formula  space group  method  E_form [eV atom⁻¹]
Sr2SCl2  R-3m  rev-vdW-DF2  -2.5
Nb6PtAl  Pm-3  r²SCAN  -0.4